gaseous SnMe3(NiPr2) (name: (diisopropylamido)trimethyltin) was studied in r²SCAN-D4//ωB97X-D3(BJ) (remark: not checked against measurements; the ion is at best metastable), where its adiabatic electron affinity equals -0.31 eV and its anion vertical detachment energy equals 0.95 eV.

gaseous CuCl2 (name: copper dichloride) was studied in ωB97M-V//ωB97X-D3(BJ) (remark: the double hybrid and the other functionals disagree), where its adiabatic electron affinity equals 4.20 eV.

Within ωB97M-V//ωB97X-D3(BJ), gaseous Hf(OMe)3(NMe3) (name: trimethoxo(trimethylamine)hafnium) (remark: not checked against measurements; the ion is at best metastable) is found to have an adiabatic electron affinity of -0.12 eV.

gaseous NbCl4(NCMe) (name: (acetonitrile)tetrachloroniobium) was studied in ωB97M-V//ωB97X-D3(BJ) (remark: not checked against measurements; a ground state's spin is unsure), where its adiabatic electron affinity (the anion is rearranged) equals 2.41 eV.

Within CCSD(T)//ωB97X-D3(BJ), gaseous MoCl2(PMe3) (name: dichloro(trimethylphosphine)molybdenum) (remark: not checked against measurements; a ground state's spin is unsure) is found to have an adiabatic electron affinity of 0.94 eV and an anion vertical detachment energy of 1.62 eV.

gaseous Fe(CO)4(PF3) (name: tetracarbonyl(trifluorophosphine)iron) was studied in ωB97M-V//ωB97X-D3(BJ) (remark: not checked against measurements; the double hybrid and the other functionals disagree; the ion is at best metastable), where its adiabatic electron affinity equals 0.76 eV and its anion vertical detachment energy equals 2.00 eV.

gaseous Cr(CO)4(CNMe) (name: tetracarbonyl(methyl isocyanide)chromium) was studied in ωB97M-V//ωB97X-D3(BJ) (remark: not checked against measurements), where its adiabatic electron affinity equals 1.35 eV and its anion vertical detachment energy equals 1.96 eV.

Within PBE0-D3(BJ)//ωB97X-D3(BJ), gaseous TiH (name: titanium monohydride) is found to have an adiabatic electron affinity of 0.57 eV.

gaseous SbH(NEtMe)2 (name: bis(ethylmethylamido)hydridoantimony) was studied in B2GP-PLYP-D3(BJ)//ωB97X-D3(BJ) (remark: not checked against measurements; the ion is at best metastable), where its adiabatic electron affinity equals -0.01 eV and its anion vertical detachment energy equals 1.14 eV.

Within r²SCAN-D4//ωB97X-D3(BJ), gaseous AuCl (name: gold monochloride) is found to have an adiabatic electron affinity of 2.27 eV.

Within B2GP-PLYP-D3(BJ)//ωB97X-D3(BJ), gaseous CuCl(NMe3) (name: chloro(trimethylamine)copper) (remark: not checked against measurements; the ion is at best metastable; a dipole-bound anion wouldn't show in this basis) is found to have an adiabatic electron affinity (the anion is in loosely held pieces) of -0.51 eV.

gaseous Cu(nacnac)(PF3) (name: (N,N'-dimethyl-2,4-pentanediiminato)(trifluorophosphine)copper) was studied in B2GP-PLYP-D3(BJ)//ωB97X-D3(BJ) (remark: not checked against measurements), where its adiabatic electron affinity equals -0.14 eV and its anion vertical detachment energy equals 2.58 eV.

gaseous Hf(NiPr2)(OMe)2 (name: (diisopropylamido)dimethoxohafnium) was studied in ωB97M-V//ωB97X-D3(BJ) (remark: not checked against measurements), where its adiabatic electron affinity equals 0.25 eV.

Within PBE0-D3(BJ)//ωB97X-D3(BJ), gaseous CoCl2(AsH3) (name: (arsine)dichlorocobalt) (remark: not checked against measurements) is found to have an adiabatic electron affinity (the anion is in loosely held pieces) of 1.99 eV and an anion vertical detachment energy (the anion is in loosely held pieces) of 2.66 eV.

gaseous Pt(CO)(NCMe) (name: (acetonitrile)(carbonyl)platinum) was studied in ωB97M-V//ωB97X-D3(BJ) (remark: not checked against measurements), where its adiabatic electron affinity (the anion is rearranged) equals 0.49 eV.

gaseous Ru(CO)4(PH3) (name: tetracarbonyl(phosphine)ruthenium) was studied in ωB97M-V//ωB97X-D3(BJ) (remark: not checked against measurements), where its adiabatic electron affinity (the anion is in loosely held pieces) equals 0.63 eV and its anion vertical detachment energy (the anion is in loosely held pieces) equals 2.31 eV.

gaseous SbCl2(py) (name: dichloro(pyridine)antimony) was studied in ωB97M-V//ωB97X-D3(BJ) (remark: not checked against measurements), where its adiabatic electron affinity (the anion is in loosely held pieces) equals 1.90 eV.

gaseous LaCl(OtBu) (name: (tert-butoxo)chlorolanthanum) was studied in ωB97M-V//ωB97X-D3(BJ) (remark: not checked against measurements), where its adiabatic electron affinity equals 0.95 eV.

gaseous CoCp(chd) (name: (1,3-cyclohexadiene)(cyclopentadienyl)cobalt) was studied in B2GP-PLYP-D3(BJ)//ωB97X-D3(BJ) (remark: not checked against measurements; the double hybrid and the other functionals disagree), where its adiabatic electron affinity equals -1.02 eV.

gaseous Ni(CO) (name: carbonylnickel) was studied in CCSD(T)//ωB97X-D3(BJ), where its adiabatic electron affinity equals 0.70 eV.

Within PBE0-D3(BJ)//ωB97X-D3(BJ), gaseous ZrH4 (name: zirconium tetrahydride) is found to have an adiabatic electron affinity of 0.95 eV.

gaseous Zr(O)H (name: hydridooxozirconium) was studied in B2GP-PLYP-D3(BJ)//ωB97X-D3(BJ) (remark: this method's mean absolute error is over its lab check's limit), where its adiabatic electron affinity equals 1.15 eV.

gaseous Sc(allyl)2 (name: bis(allyl)scandium) was studied in ωB97M-V//ωB97X-D3(BJ) (remark: not checked against measurements; a ground state's spin is unsure), where its adiabatic electron affinity equals 0.41 eV.